{"formula": "Ca4Ag3Sn", "sg": "Pmm2", "xc": "r2SCAN meta-GGA", "calculated band gap with SOC [eV]": 0.00}
{"formula": "hexagonal ScPtSi", "sg": "P-6m2", "xc": "r2SCAN meta-GGA", "calculated band gap with SOC [eV]": 0.00}
{"formula": "monoclinic Sr₃Au₄Zn₂", "sg": "C2/m", "xc": "r2SCAN meta-GGA", "calculated band gap with SOC [eV]": 0.00}
{"formula": "Y3PtAl3", "sg": "C2/m", "xc": "r2SCAN meta-GGA", "calculated band gap with SOC [eV]": 0.00}
{"formula": "tetragonal Ti₁₀AuSb₅", "sg": "I422", "xc": "r2SCAN meta-GGA", "calculated band gap with SOC [eV]": 0.00}
{"formula": "orthorhombic Sc₆Ag₅Au", "sg": "Cmmm", "xc": "r2SCAN meta-GGA", "calculated band gap with SOC [eV]": 0.00}
{"formula": "tetragonal TiTaZn₂", "sg": "P4mm", "xc": "r2SCAN meta-GGA", "calculated band gap with SOC [eV]": 0.00}
{"formula": "Y2InTe4", "sg": "Fd-3m", "xc": "HSE06 hybrid DFT", "calculated band gap with SOC [eV]": 0.00}